Computed values

A (10-10) slab of NiAs-type barium oxide in P6_3/mmc (t_film = 16.2 Å) was studied in DFT-HSE06, where its average nearest-neighbor distance ⟨d_NN⟩ equals 2.678 Å, its separation of the film's two opposite outermost atomic planes equals 14.87 Å and its minimum distance between any two atoms equals 2.594 Å.
A (1 1 0) slab of InZnAuSc in F-43m (t_film = 4.7 Å) was studied in DFT-r2SCAN, where its average nearest-neighbor distance ⟨d_NN⟩ equals 2.841 Å, its separation of the film's two opposite outermost atomic planes equals 3.134 Å and its minimum distance between any two atoms equals 2.759 Å.
Within DFT-r2SCAN, a (0 1 0) slab of GaCoZr2 in P2_1/m (t_film = 3.7 Å) is found to have an average nearest-neighbor distance ⟨d_NN⟩ of 2.413 Å, a separation of the film's two opposite outermost atomic planes of 2.391 Å and a minimum distance between any two atoms of 2.352 Å.
Within DFT-r2SCAN, a (10-10) slab of GaCu2Y3Mg3 in P-62m (t_film = 12.9 Å) is found to have an average nearest-neighbor distance ⟨d_NN⟩ of 2.801 Å, a separation of the film's two opposite outermost atomic planes of 11.47 Å and a minimum distance between any two atoms of 2.694 Å.